DFT results

| formula | space group | case | method | remark | result |
|---|---|---|---|---|---|
| Nb2SeC | Imm2 | in the unit cell of Nb2SC | PBEsol | - | total DOS at the Fermi energy 0.196 states/eV per atom; mean magnitude of the group velocity on the Fermi surface 4.147 10⁵ m/s |
| SnCuO2 | Cm | - | LDA | - | total DOS at the Fermi energy 0.281 states/eV per atom |
| alpha-Ta2C | - | - | PBEsol | - | total DOS at the Fermi energy 0.232 states/eV per atom; mean magnitude of the group velocity on the Fermi surface 4.187 10⁵ m/s |
| La2In3Sn2Pb | Pmmm | - | WC | - | total DOS at the Fermi energy 0.601 states/eV per atom |
| PbGa9 | C2 | in the unit cell of PbSi9 | PBEsol | - | total DOS at the Fermi energy 0.370 states/eV per atom |
| Mn2FeCo | P4/mmm | -2% [001] uniaxial strain | LDA (VWN) | - | total DOS at the Fermi energy 1.104 states/eV per atom; mean magnitude of the group velocity on the Fermi surface 2.136 10⁵ m/s; spin polarization near the Fermi level 69.32 %; largest single-site spin moment (m_max) 2.093 μB |
| BaSnO2S | P4/mmm | - | PBE | - | total DOS at the Fermi energy 0.142 states/eV per atom; G_Hill 56.65 GPa; isotropic Young's modulus in the Voigt–Reuss–Hill (VRH) scheme 139.7 GPa; C11 183.7 GPa; C12 84.73 GPa; C13 28.83 GPa |
| ordered W0.5Mo0.5 | Cmmm | (100) in-plane biaxial strain of +1% | r2SCAN | - | total DOS at the Fermi energy 0.464 states/eV per atom; mean magnitude of the group velocity on the Fermi surface 8.364 10⁵ m/s |
| NbZrCN | P4/mmm | -0.5% [100] uniaxial strain | r2SCAN | - | total DOS at the Fermi energy 0.341 states/eV per atom; mean magnitude of the group velocity on the Fermi surface 8.155 10⁵ m/s |
| CoPtPdZn | Pmm2 | (100) in-plane biaxial strain of +2% | PBEsol | - | total DOS at the Fermi energy 0.973 states/eV per atom; mean magnitude of the group velocity on the Fermi surface 2.568 10⁵ m/s; spin polarization near the Fermi level -71.25 %; largest single-site spin moment (m_max) 1.974 μB |
| TaWC2 | P3m1 | - | r2SCAN | - | total DOS at the Fermi energy 0.559 states/eV per atom; mean magnitude of the group velocity on the Fermi surface 3.850 10⁵ m/s |
| HfZrN | Cmmm | P = 16 GPa | LDA | - | total DOS at the Fermi energy 0.493 states/eV per atom |
| La2MnAlO6 | P4/mmm | - | LDA | - | total DOS at the Fermi energy 0.312 states/eV per atom; spin polarization near the Fermi level -63.61 %; largest single-site spin moment (m_max) 1.986 μB |
| NiB | Pnma | - | LAK | - | total DOS at the Fermi energy 0.354 states/eV per atom |
| Ti3Co3SiGe2 | P-62m | - | revPBE | - | total DOS at the Fermi energy 0.862 states/eV per atom; spin polarization near the Fermi level 10.68 %; largest single-site spin moment (m_max) 0.262 μB |
| ZnSiPAs | R3m | (0001) in-plane biaxial strain of -2% | PBEsol | - | total DOS at the Fermi energy 0.308 states/eV per atom; mean magnitude of the group velocity on the Fermi surface 4.656 10⁵ m/s |
| Al2Ge2Se2S3 | P3m1 | - | r2SCAN+rVV10 | - | total DOS at the Fermi energy 0.011 states/eV per atom |
| VC | P6_3/mmc | NiAs-type starting geometry | r2SCAN | - | total DOS at the Fermi energy 0.656 states/eV per atom; mean magnitude of the group velocity on the Fermi surface 3.056 10⁵ m/s |
| rock-salt VO | Fm-3m | on the lattice of VN | PBEsol | - | total DOS at the Fermi energy 1.071 states/eV per atom; mean magnitude of the group velocity on the Fermi surface 4.808 10⁵ m/s; C11 634.2 GPa; C12 171.4 GPa; C44 -82.07 GPa; largest single-site spin moment (m_max) 0.000 μB |
| CdAuSb | P4/nmm | P = 1 GPa | vdW-DF-cx | - | total DOS at the Fermi energy 0.268 states/eV per atom |
| NiAg | R-3m | - | PBEsol | - | total DOS at the Fermi energy 1.036 states/eV per atom; mean magnitude of the group velocity on the Fermi surface 3.279 10⁵ m/s |
| VN | P6_3/mmc | - | PBE | - | total DOS at the Fermi energy 0.553 states/eV per atom; mean magnitude of the group velocity on the Fermi surface 2.378 10⁵ m/s; energy relative to the WC-type phase 109.6 meV atom⁻¹ |
| TiMoS2Se2 | - | isolated sheet | r2SCAN | doubtful | total DOS at the Fermi energy 0.500 states/eV per atom |
| LuNbC2 | R-3m | in the unit cell of ScNbC2 | PBEsol | - | total DOS at the Fermi energy 0.153 states/eV per atom; mean magnitude of the group velocity on the Fermi surface 5.535 10⁵ m/s |